* Li₂BeSiTe₄ (I4̄), at 2 GPa: r²SCAN calculated energy gap 1.69 eV
* W₄Pd (Fmmm): vdW-DF3-opt2 volume per atom 15.7 Å3/atom
* Ca₂MgAl₃ (R3̄m): HSE minimum optical phonon frequency ω_min at the Γ point (imaginary modes negative) 157.9 1/cm
* Hf₂SnSSe₅ (P3m1): PET-OMAD-S+D3(BJ) (machine-learned potential) (remark: without LO-TO splitting) highest-frequency Γ mode without LO–TO splitting 294 1/cm
* ordered AgCl₀.₇₅Br₀.₂₅ (I4̄2m), +0.75% uniaxial strain along [001]: r²SCAN calculated smallest valence-to-conduction band gap at the same k-point 1.612 eV
* Y₂CuZnAs₂O₂ (P4̄m2): HSE minimum optical phonon frequency ω_min at the Γ point (imaginary modes negative) 56.58 1/cm
* Ni8LiCu3 (P-3m1): mBEEF average DOS within approximately ±0.4 eV of the Fermi level 0.718 states/eV per atom, spin polarisation of the electronic states near the Fermi level -56.60 %, max. atomic spin moment ms 0.681 μB
* Sc2CuAl3 (R-3m): GGA-PBEsol (remark: without LO-TO splitting) highest-frequency Γ mode without LO–TO splitting 452 1/cm